{"compound": "ordered InSe0.5S0.5", "space_group": "P4/mmm", "system": "superlattice with a 1 + 1 repeat", "method": "DFT-PBEsol", "formation energy from the elements [eV per atom]": -0.4}
{"compound": "Sc2C3N6", "space_group": "C2/m", "method": "optB88-vdW", "remark": "doubtful: it includes the strain energy of another functional's geometry", "formation energy from the elements [eV per atom]": -0.8}
{"compound": "RhLi2Ga", "space_group": "P21/m", "method": "DFT-PBEsol", "formation energy from the elements [eV per atom]": -0.4}
{"compound": "BNb2Si", "space_group": "P63/mmc", "method": "BEEF-vdW", "formation energy from the elements [eV per atom]": -0.5}